monoclinic Hf2ZrTi3N6 in C2/m, at 6 gigapascals by PET-OMat-S (machine-learned potential) => V/N 10.5 Å^3/atom